Calculated properties

the gas-phase dissociative ionization e⁻ + NbCl4(OiPr) → NbCl4 + OiPr⁺ (rearranged) + 2 e⁻ by B2GP-PLYP-D3(BJ)//ωB97X-D3(BJ) (remark: not checked against measurements) -> reaction threshold energy from thermochemistry at 0 K 9.26 eV
the aqueous oxidation of the Si-H bond of SiH(GeH3)2-H (a cluster model of SiGe) by H2O2 with HF, 3 further explicit waters, etchant at 1 mol/L, its parts already together, an alternative to the lowest path found, one-step oxidation by PBE0-D3(BJ)/SMD//B3LYP-D4 (remark: this method missed its lab check) -> Gibbs free energy barrier at 25 °C (largest rise from the reactants or any preceding minimum) 144.0 kJ mol⁻¹
one N2 molecule on free-standing graphene with a six-atom hole (one ring) by RPBE-D3(0) on r²SCAN+rVV10 geometries (remark: r2SCAN+rVV10 missed its lab check on the few such cases measured; one such state, which may not be the lowest) -> energy relative to the free gas when chemisorbed -3.25 eV
a-In-Ga-O (cation ratio In:Ga = 1:2), O vacancy with one H 2.5 Å away (charge 0; as H on metal; the missing O was bonded to 1 In and 3 Ga; the metals nearest to the vacant site are Ga at 1.8 Å, Ga at 2.0 Å, Ga at 2.3 Å, In at 2.6 Å and Ga at 3.2 Å) by HSE06 on r²SCAN geometries (remark: not checked against measurements; a learned potential made the glass; this form is never the stable one in HSE06) -> overall ESR hyperfine broadening from In, Ga and H nuclei (standard deviation σ) 84.3 mT, residual In, Ga and H hyperfine-induced ESR width without the dominant nucleus (SD of the full spectrum about its centre) 12.7 mT, normalized participation ratio of the spin density (~180-atom cell) 0.031
model-3 Si dangling bond (back-bonds: 2 Si, 1 O) near SiO₂ on Si(001), 0.7 Å into the Si from interface 2, total charge 0, reaction: Si• + HF → Si-F + H by HSE06 hybrid DFT (remark: one path at one site in one model; not checked against measurements) -> reaction energy ΔE_r with non-interacting reactants and non-interacting products 0.31 eV
Si_S defect in a free-standing 1T-PtS₂ monolayer by dielectric-dependent range-separated hybrid r²SCAN (remark: the same atoms are lower as another defect; such values missed their lab check) -> (1+/0) defect level above the top of the valence band 0.40 eV, (1+/0) defect level below the bottom of the conduction band 2.76 eV, ε(+1/0) − E_vac -6.86 eV, (0/1-) defect level above the top of the valence band 2.19 eV, (0/1-) defect level below the bottom of the conduction band 0.97 eV, ε(0/-1) − E_vac -5.07 eV
N vacancy in the vicinity of the a-Si₃N₄/a-Al₂O₃ interface, site in the amorphous Si₃N₄ film, 1.2 Å off interface 2, CN = 3 (Si) by TASK (remark: one site in one model; shallow levels aren't counted; the defect moves or rebonds away from this site) -> stable charge state at the VBM of amorphous Si₃N₄ 1 e, thermodynamically stable charge state for E_F at the a-Si₃N₄ CBM -1 e
amorphous In-Ga-Zn oxide (In:Ga:Zn = 2:3:1), O atom (bonded to 2 In and 1 Ga; 3.38 Å from the defect) at interstitial H (charge +1; as a hydroxyl; nearest metals Ga at 2.5 Å, In at 2.6 Å, In at 2.8 Å, In at 2.8 Å and In at 3.1 Å) by LAK on r²SCAN geometries (remark: such values missed their lab check; a learned potential made the glass) -> ¹⁷O QCC (C_Q) 4.85 MHz
bare Si(111), with adatoms and rest atoms (2×2), etch step CCl4(g) → CCl3 (on 1 Si) + Cl (on 1 Si) (CCl4 breaking its C-Cl bond), 1.54 nm² cell by transition-state theory on rev-vdW-DF2//r²SCAN+rVV10 (remark: not checked against measurements) -> log10 of the reaction rate per free site (s⁻¹) from the gas at 1 Torr and 600 °C 4.4, log10 of the first-order rate constant in s⁻¹ for reaction of the adsorbed reactant at 25 °C 10.0, log10 of the first-order rate constant in s⁻¹ for reaction of the adsorbed reactant at 250 °C 11.1, log10 of the first-order rate constant in s⁻¹ for reaction of the adsorbed reactant at 600 °C 11.7
unmodified ZrN (100) surface, ordered monolayer of the carboxylic acid C13H26O2 (R-COOH → RCOO* + ½ H2, R = dodecyl) by optB88-vdW on rev-vdW-DF2 geometries (remark: this kind of calculation missed its lab check) -> surface coverage that minimizes the energy per molecule (out of 3.18, 3.82 and 4.77) 3.82 molecules/nm²
bare wurtzite ZnO(10-10), C atom (in C2H6N; bonded to 3 H and N; one of 2 alike) of the adsorbed product of the step Sn(NMe2)4 → Sn(NMe2)3* + NMe2*, coverage 0.75 per nm² by PBEsol ΔSCF on r²SCAN+rVV10 geometries (remark: not checked against measurements; the product may have lower forms) -> C 1s core-level shift (CLS) referenced to C with 3 H and one N as bonded neighbors in the isolated Sn(NMe2)4 molecule -0.86 eV
B diffusion along the coherent interface of Rh(111) with Ru(0001), 1:1 surface cells in registry, relative rotation 0°, ruthenium strained by -0.6% and -0.6% by GGA-PBEsol (remark: the same calculation in r2SCAN missed its lab check; an idealized interface) -> activation energy Q for diffusion parallel to [-101], incl. any defect formation 2.24 eV, activation energy Q for diffusion parallel to [1-21], incl. any defect formation 2.24 eV, activation energy in the easiest direction minus the bulk value -0.06 eV, activation energy in the easiest direction minus the bulk value, plus the segregation energy -0.13 eV
O vacancy with 2 added F atoms near the monoclinic HfO₂(001)/amorphous SiO₂ interface, depth in a-SiO₂ = 0.6 Å, relative to interface 1 by r2SCAN meta-GGA (remark: one site in one model; a metastable level in HSE06; involves a charge at which the stack's own anions bond to each other; the same calculation in HSE06 missed its lab check) -> ε(+2/+1) − E_VBM (monoclinic HfO₂) 0.20 eV
a single Cr adatom on monolayer 1T-ZrS2 by r²SCAN+rVV10 (remark: may depend on the cell and k-mesh) -> shortest adatom–S bond length at the global-minimum site 2.33 Å, elevation above the unadsorbed surface's outermost atom at the energetically lowest site 0.86 Å, QTAIM (Bader) charge at the minimum-energy site 0.99 e, adatom local spin magnetic moment, magnitude, by Hirshfeld analysis at the energetically most favourable site 3.94 μ_B
SiO₂/4H-SiC structure with polar interfaces, O atom (bonded to 2 Si at 1.64 Å with an angle of 123°; 2.6 Å from the defect's centre; 1.7 Å into the amorphous SiO2 from the interface at the C face (000-1) of 4H-SiC) at an O vacancy (charge 0; 4.3 Å into the amorphous SiO2 from the interface at the C face (000-1) of 4H-SiC) in a stack by HSE06 hybrid DFT (remark: one small model of the interface) -> IAO partial charge on O in the ground state -0.89 e
bare (0001)-oriented ruthenium surface, surface Ru atom (bonded to 9 Ru, and to P of the adsorbate; 0.1 Å above the adsorbate-free surface's top heavy atom) beside intact adsorbed PCl3, 0.99 nm⁻² coverage by r²SCAN+rVV10 (remark: at best metastable, as a reacted form is lower) -> length of the shortest ruthenium–ruthenium bond 2.67 Å, maximum bond distance r_max(Ru–Ru) 2.77 Å, Ru(surface)-P(adsorbate) bond distance 2.13 Å